DFT results

[r2SCAN+rVV10] CsYCdTe3 (Cmcm, #63): electron effective mass along a = 0.25 m_0, electron effective mass along [001] = 1.4 m_0, effective electron mass in the b direction = 2.7 m_0
[r²SCAN] Ba2SrBiO6 (R-3, #148): plasma energy ħω_p = 1.00 eV, root-mean-square Fermi velocity = 1.09 ×10⁵ m/s, ρ0 × λ = 56.8 ×10⁻¹⁶ Ω m², degree of transport spin polarisation = -100 %
[r²SCAN] HfNi4Ga3 (P4/mmm, #123): distance between the nearest nickel and gallium atoms = 2.50 angstrom, distance between the nearest hafnium and nickel atoms = 2.62 angstrom
[r²SCAN] Sc5Mg4Ti (P4/mmm, #123): L* (CIELAB colour) = 79, CIE 1976 a* coordinate = 2, b* value = 2, chroma in the CIE L*a*b* colour space = 3
[r2SCAN+U] RbMnCr2O8 (P-1, #2): average Bader volume per Rb atom = 26.2 Å^3, average Bader volume per Mn atom = 7.7 Å^3, average Bader volume per Cr atom = 7.3 Å^3, average Bader volume per O atom = 16.5 Å^3
[r²SCAN] HfPtGa6 (R-3m, #166): Ga quadrupolar coupling magnitude = 57.5 MHz, Ga NQR frequency ν_NQR (highest line) = 29.2 MHz
[r²SCAN] CaAlTaO5 (P21/c, #14): me* (12° from [101]) = 0.53 m_0, me* (3° from [10−1]) = 2.4 m_0, effective electron mass in the b direction = 3.6 m_0
[r2SCAN+rVV10] CdSbP (C2, #5): C44 = 6.3 GPa, C55 = 34.9 GPa, C66 = 33.8 GPa, C15 = -6.4 GPa, C25 = 2.1 GPa, C35 = -15.1 GPa